Computed values

Crystal	Space group	Method	Remark	Net moment [μB per atom]
Ba₂ZnAs₂	Ibam, #72	r2SCAN+rVV10	-	0.00
barium zirconium borate	R3̄, #148	r²SCAN	-	0.00
LaThB2C2	P2/m	r²SCAN	-	0.00
Cs2Zr11NbTe8	Pmma	r²SCAN	-	0.00
ScNi₂Ge₂Si	I4/mmm, #139	r²SCAN	-	0.00
DyCuSi	P6₃/mmc, #194	r²SCAN	4f moments left out	0.00
YRu₂Si₂	I4/mmm, #139	r²SCAN	-	0.00
rhombohedral lead zirconate	R3c, #161	r²SCAN	-	0.00
Th₂COF₂	P4̄m2, #115	r2SCAN+rVV10	-	0.00
RbLi5O3	P4/mmm	GGA-PBE	-	0.00
cubic perovskite AgMgF₃	Pm3̄m, #221	r²SCAN	-	0.00
NbGa2	Cmcm	r²SCAN	-	0.00